| formula | case | theory | remark | result |
|---|---|---|---|---|
| BN(CH₃)₂ adsorbate on Mo(111) | - | rev-vdW-DF2 | this method missed its lab check | formation energy (against BH3(g), NH3(g), CH4(g) and H2(g)) -0.95 eV |
| chlorine substituting for oxygen in amorphous indium gallium zinc oxide (In:Ga:Zn = 5:1:6) | site: O, original coordination: 2 Zn (1.90, 1.93 Å) + 1 In (2.09 Å), Fermi level: CBM, reference states: ½Cl₂ and ½O₂ | r2SCAN | a learned potential made the glass; not checked against measurements; one site in one model; includes a lasting rearrangement of the glass | formation energy (charge +1) 0.75 eV |
| cyclo[C(CH₂CH₃)(O)CHCCHCH] surface species on iridium (211) | - | optB88-vdW//rev-vdW-DF2 | the same calculation in rev-vdW-DF2 missed its lab check | formation energy (against CH4(g), H2O(g) and H2(g)) 6.03 eV |
| nitrogen substituting for oxygen in amorphous InGaZnO₄ | site: O, original coordination: 2 Ga (1.85, 1.86 Å) + 1 Zn (2.11 Å), Fermi level: CBM, reference states: ½N₂ and ½O₂ | HISS | a learned potential made the glass; not checked against measurements, and a related check on crystals missed; one site in one model | formation energy (charge -1) 3.42 eV |
| CH₂CHCHCH adsorbate on Ru(101̄5) | - | RPBE//rev-vdW-DF2 | the same calculation in rev-vdW-DF2 missed its lab check | formation energy (against CH4(g) and H2(g)) 4.23 eV |
| CH₂CHCHCHO adsorbate on Rh(111) | - | RPBE//rev-vdW-DF2 | the same calculation in rev-vdW-DF2 missed its lab check | formation energy (against CH4(g), H2O(g) and H2(g)) 5.15 eV |
| interstitial H near the interface of amorphous Al2O3 on amorphous InGaZn4O7 | 4.4 Å into the amorphous InGaZn4O7 from interface 2, bonded to 1 O at charge +1, bonded to 1 In + 1 Zn at charge -1, Fermi level at the VBM of amorphous InGaZn4O7, against H2 molecules | r2SCAN | one site in one model; not checked against measurements | formation energy (charge +1) -1.76 eV |
| B* on Co/Si-terminated CoSi(100) | - | r2SCAN+rVV10//rev-vdW-DF2 | the same calculation in rev-vdW-DF2 missed its lab check; the slab's lower magnetic state isn't used | formation energy (against BH3(g) and H2(g)) 0.04 eV |